Computed values

Compound & System & Functional & Remark & Result \\
\hline
α-cristobalite SiO2(101) slab terminated by 2.4 Me3SiO and 2.4 OH groups per nm² of surface & C atom (in C4H8O; bonded to 3 H and C) of reacted butanal (turned into C5H11O (with CH3 from the slab, on Si)), areal coverage of 0.61 per square nanometer & r2SCAN ΔSCF on r2SCAN+rVV10 geometries & its lab check passed, but had no case like this; one of several forms of this termination; other products may be lower & C 1s binding energy (referenced to the vacuum level of the adsorbate-free surface, calibrated to one measured line) 289.85 eV \\
Ru(0001)-(2×2) with 0.25 ML of O in hcp sites & C atom (bonded to 2 H and 2 C) of intact adsorbed Si(nPr)Cl3, areal coverage of 0.99 per square nanometer & r2SCAN ΔSCF on r2SCAN+rVV10 geometries & its lab check passed, but had no case like this; at best metastable, as a reacted form is lower & E_B(C 1s) (E_F = 0, calibrated to one experimental line) 284.93 eV \\
(-111)-oriented monoclinic HfO2 after surface hydroxylation (2.3 × 10¹⁴ terminal and 2.3 × 10¹⁴ bridging OH groups/cm²) & C atom (bonded to 3 H and C; one of 2 alike) of intact adsorbed acetone, areal coverage of 0.76 per square nanometer & HSE06 ΔSCF on r2SCAN+rVV10 geometries & its lab check passed, but had no case like this; a bond of the surface opens & C 1s binding energy (referenced to the vacuum level of the adsorbate-free surface, calibrated to one measured line) 289.99 eV \\
Mo(110) (clean surface) & C atom (bonded to 3 H and N; one of 4 alike) of intact adsorbed SiMe2(NMe2)2, areal coverage of 0.89 per square nanometer & RPBE ΔSCF on r2SCAN+rVV10 geometries & its lab check passed, but had no case like this; at best metastable, as a reacted form is lower & E_B(C 1s) (E_F = 0, calibrated to one experimental line) 285.99 eV \\
p(2×2) asymmetric-dimer reconstruction of clean Si(100) & C atom (in CH3In; bonded to 3 H and In) of reacted InMe3 (split into CH3In (on Si) and 2 × CH3 (on Si)), areal coverage of 0.85 per square nanometer & HSE06 ΔSCF on r2SCAN+rVV10 geometries & its lab check passed, but had no case like this; other products may be lower & C 1s binding energy (referenced to the vacuum level of the adsorbate-free surface, calibrated to one measured line) 288.63 eV \\
amorphous Al2O3 bearing 7.2 OH groups per square nanometer & C atom (bonded to 3 H and N; one of 4 alike) of intact adsorbed SiH2(NMe2)2, areal coverage of 0.90 per square nanometer & r2SCAN ΔSCF on r2SCAN+rVV10 geometries & its lab check passed, but had no case like this; one small patch, and a learned potential made the glass; the surface is metastable, as it has a lower form & C 1s binding energy (referenced to the vacuum level of the adsorbate-free surface, calibrated to one measured line) 291.11 eV \\
bare Co(0001) & C atom (in CH3Al; bonded to 3 H and Al) of reacted AlMe2Cl (split into CH3Al (on Co), CH3 (on Co) and Cl (on Co)), coverage 1.19 per nm² & RPBE ΔSCF on r2SCAN+rVV10 geometries & its lab check passed, but had no case like this; other products may be lower; the hole is probably overscreened in this small cell & E_B(C 1s) (E_F = 0, calibrated to one experimental line) 283.70 eV \\